DFT results

sodium protactinium plutonium selenide (Na2PaPuSe4) (space group P2/m) was studied in r2SCAN+rVV10, where its states at the Fermi level equals 0.41 per eV per atom.
SrCoGa4 (space group Pmma) was studied in r²SCAN, where its quadrupole coupling size (Co) equals 7.64 MHz and its highest NQR line (Co) equals 1.61 MHz.
Within r²SCAN, barium samarium oxide (BaSm2O4) (space group Pnma) is found to have a bulk modulus of 113 GPa.
Within r2SCAN+rVV10, Y6Sb2Te3Se (space group C2/m) is found to have a bulk modulus of 68 GPa.